DFT results

PBEsol run on Al1 As3 Ga2 In3 P3 (Cm, No. 8) finished: volume per atom = 24.0 Å³/atom